Computed values

compound, space group, case, method, remark, axial ⁹¹Zr hyperfine coupling b (A∥ = a + 2b) [MHz]
monoclinic zirconium oxide, -, "V_O–H_i pair, charge -2, spin 1/2, on the O site with 4 Zr at a mean 2.21 Å, about C1 symmetry, nucleus: Zr with 1 H at 1.98 Å and 6 O at 2.12 to 2.31 Å, 3.28 Å from the atom with the most spin", DD-PBE0 on HSE06 geometries, "hardly checked against measurements for such a metal; the orbital term is left out, and may be large; the isotropic part lacks core polarization", -5.52
monoclinic hafnium zirconate, "Pc, no. 7", "Si_Hf, polar orthorhombic phase, Hf and Zr in alternate (001) planes, charge -1, spin 1/2, about C1 symmetry, nucleus: Zr with 7 O at 2.09 to 2.29 Å, 3.34 Å from the atom with the most spin", PBEsol on HSE06 geometries, the isotropic part lacks core polarization, -0.90